Calculated properties

With DFT-HSE06, we obtain for C on N's site beside a vacancy of N in free-standing monolayer h-BN (remark: not checked against measurements) a formation energy when neutral (from graphite and N2 gas) of 10.09 eV.